Calculated properties

With r2SCAN+rVV10, we obtain for orthorhombic CsNaVSe3 (Cmcm) a calculated lowest direct bandgap of 1.08 eV. Calculations on PSOF7 (P1) with r2SCAN+D4 yield a calculated lowest direct bandgap of 6.33 eV. With HSE06, we obtain for monoclinic BeCO3 (beryllium carbonate) (Cc) a calculated lowest direct bandgap of 7.12 eV, a ρ of 2.51 g/cc and a decomposition energy (negative if stable) of 119 meV/atom. Calculations on monoclinic TlLu6Sc5O18 (Pc) with HSE06 yield a calculated lowest direct bandgap of 3.79 eV, a calculated E_gap with SO coupling of 3.79 eV, a ρ of 7.99 g/cc and a decomposition energy (negative if stable) of 61 meV/atom. With HSE06, we obtain for rhombohedral Y2CuGaTe4 (R3m) a calculated lowest direct bandgap of 1.26 eV. With HSE06, we obtain for rhombohedral Rb3Cu3P2 (R-3m) a calculated lowest direct bandgap of 2.10 eV. Calculations on orthorhombic LuBrF2 (Cmcm) with HSE06+D3 yield a calculated lowest direct bandgap of 6.09 eV, a ρ of 5.92 g/cc and a decomposition energy (negative if stable) of 20 meV/atom. Calculations on SrLaTiMoO6 (P21) with r2SCAN yield a calculated lowest direct bandgap of 0.81 eV. With HSE06, we obtain for monoclinic NaLi5(CO3)3 (Pm) a calculated lowest direct bandgap of 6.63 eV, a ρ of 2.24 g/cc and a decomposition energy (negative if stable) of 28 meV/atom. Calculations on cubic Rb2Pb2O3 (I2_13) with HSE06 yield a calculated lowest direct bandgap of 2.51 eV. With HSE06, we obtain for rhombohedral ordered LuI1.5Cl1.5 (R32) a calculated lowest direct bandgap of 4.28 eV. With r2SCAN, we obtain for rhombohedral NaMn(CN)3 (R-3) a calculated lowest direct bandgap of 0.39 eV.